First-principles data

We ran DFT-PBEsol on the Nb₂V₂CN₃ (112̄0) surface (P3m1) (slab thickness = 4.3 Å) and found that its work function Φ is 4.0 eV. When a (110) slab of ScAuAgGa (~9 Å thick) is calculated with DFT-HSE06, the D(E) averaged from about 0.2 eV below to about 0.2 eV above E_F is 0.361 states/eV per atom. When AgCu₂I₄ (I4̄) is calculated with HISS, the D(E) averaged from about 0.4 eV below to about 0.4 eV above E_F is 0.604 states/eV per atom. When a neutral Mg vacancy defect in MgZr₂Rh (P4mm) (32-atom cell, μ_i = μ_i(pure element)) is calculated with DFT-r2SCAN, the formation energy is 2.3 eV. We ran DFT-PBEsol on a Sc substitutional on Ni in rhombohedral LaNiO₃ (x_Sc = 25%) and found that its D(E) averaged from about 0.4 eV below to about 0.4 eV above E_F is 0.263 states/eV per atom, its spin polarization P close to the Fermi level is -23.75 %, its net spin magnetization integrated over the cell is 0.991 μB and its largest local magnetic moment (spin contribution) is 0.629 μB. We ran rVV10 on a (001) slab of Ta₄Mo (around 8 Å thick, {100} surface in the parent cubic setting, substitutional V on the outermost Ta sites) and found that its D(E) averaged from about 0.2 eV below to about 0.2 eV above E_F is 1.294 states/eV per atom. When W substituting for Ta in Ta4FeP (P4/mcc) (1 in 16) is calculated with DFT (LDA) (remark: doubtful: it includes the strain energy of another functional's geometry), the energy of substitution is 0.4 eV. We ran DFT-PBEsol on the (100) surface of Rb2CdF2Cl2 (I4/mmm) (4.6 Å film) and found that its EA is 2.3 eV. We ran r²SCAN+rVV10 on the (010) surface of MgVO3 (Cmcm) (5.1 Å film) and found that its surface energy per unit area is 1.0 J m⁻². When the (100) surface of RaPo3 (P4/mbm) (8.2 Å film) is calculated with PET-MAD-S 1.6 (machine-learned potential), the surface energy per unit area is 0.2 J m⁻². We ran DFT (LDA) on Sr5N2Se2 (C2/m) and found that its E_f is -1.5 eV per atom. When SrCrF₆ (R3̄m) is calculated with DFT-HSE06, the magnetization M is 0.2 μB per atom. We ran BLYP on the (100) surface of CaTi2Ir2 (I4/mmm) (6.3 Å film) (remark: doubtful: it includes the strain energy of another functional's geometry) and found that its surface energy per unit area is 1.6 J m⁻². We ran PET-MAD-S 1.6 (machine-learned potential) on LaAuS2 (Pmma) (remark: without LO-TO splitting) and found that its highest optical phonon frequency at Γ is 336 cm-1. We ran DFT-PBEsol on a neutral native Mg interstitial in MgAuF₅ (P1̄) (28-atom cell, μ_i = μ_i(pure element)) and found that its formation energy is -4.8 eV. We ran DFT-HSE06 on the Au₃GeSb (010) surface (P1̄) (slab thickness = 12.4 Å) (remark: doubtful: it includes the strain energy of another functional's geometry) and found that its surface energy per unit area is 0.4 J m⁻².